Calculated properties

## monoclinic Al4Se5S (Cm)
r²SCAN+D3(BJ) results
average distance d_avg from S to the 3 nearest atoms: 2.448 angstrom
average distance d_avg from Se to the 3 nearest atoms: 2.467 angstrom

## Ti10Ga6N (P-31m), Al substituting for Ga, 8.33% Al
DFT-PBEsol results
density of states within about 0.4 eV of the Fermi energy: 0.928 states/eV per atom

## tetragonal CuAgB2F10 (P4)
v2-sregTM results
density of states within about 0.4 eV of the Fermi energy: 0.153 states/eV per atom
near-E_F spin polarization: -65.47 %
maximum spin magnetic moment on a single atom: 0.779 μ_B

## L12 Au3Cu, point defect Sb_Au, 1 in 24
DFT-r2SCAN results
remark: doubtful
density of states within about 0.4 eV of the Fermi energy: 0.308 states/eV per atom

## hexagonal Ba3CaGa3 (P6_3/mmc), neutral point defect Ga_i, 42-atom cell, from the pure elements
rev-vdW-DF2 results
remark: doubtful: it includes the strain energy of another functional's geometry
energy of formation: 0.62 eV

## tetragonal Sr2Rh2GeSi (P4mm), point defect Eu_Sr (next to 4 Rh and 4 Si), 1 in 8
DFT-r2SCAN results
density of states within about 0.4 eV of the Fermi energy: 0.668 states/eV per atom
near-E_F spin polarization: 31.14 %
net spin magnetic moment per cell: 7.096 μ_B
maximum spin magnetic moment on a single atom: 6.557 μ_B

## Cd2SnO4 (Pbam), P substituting for O (5-fold site), 1 in 16
DFT (LDA) results
remark: doubtful
net spin magnetic moment per cell: 0.498 μ_B
maximum spin magnetic moment on a single atom: 0.171 μ_B

## InAlSe3, point defect As_Se (next to 3 Al) in a sheet, 4.76% As
DFT-PBEsol results
remark: doubtful
E_vac − E_F: 6.19 eV